DFT results

crystal & symmetry & functional & result \\
\hline
Ti$_{4}$SnSbN$_{2}$ & P-6m2 & DFT-r2SCAN & electrons per atom (filled shells, Sb 5s) 1.6; band centre from the Fermi level (filled shells, Sb 5s) -10.23 eV; electrons per atom (filled shells, Sb 5p) 3.5; band centre from the Fermi level (filled shells, Sb 5p) -3.92 eV; electrons per atom (filled shells, N 2p) 4.1; band centre from the Fermi level (filled shells, N 2p) -5.48 eV \\
Au$_{5}$Zn$_{3}$ & Immm & DFT-r2SCAN & interband ε2 (3 eV) 6.6; interband ε2 (5 eV) 4.3 \\